Computed values

With r2SCAN+rVV10, we obtain for (001)-oriented polar orthorhombic Hf0.5Zr0.5O2 (space group Pca2_1) between short-circuited oxygen-terminated RuO2(100) electrodes (8 cation planes thick, ordered alloy, rutile RuO2 strained to fit the film, abrupt single-domain model, polarization counted from cubic fluorite, with 1/2 N added for each outermost cation at its top interface, polarized away from the top interface) (remark: not checked against measurements; an energy is sensitive to spin; the reference film became distorted at an interface; includes any change in the interface's reconstruction) an energy change from the stoichiometric interface (relative to N2 at 0 K, uncorrected) of 2.26 eV per N added.

Calculations on a wurtzite Al0.67Sc0.33N(0001) capacitor with Ru(0001) electrodes under short-circuit boundary conditions (8 cation planes thick, ordered alloy with zigzag chains of the rarer cation, hcp Ru strained to fit the film, abrupt single-domain model, with 1 N added for each outermost cation at its top interface, polarized away from the top interface) with LDA on r2SCAN+rVV10 geometries (remark: not checked against measurements; includes any change in the interface's reconstruction) yield an energy change from the stoichiometric interface (relative to N2 at 0 K, uncorrected) of 0.12 eV per N added.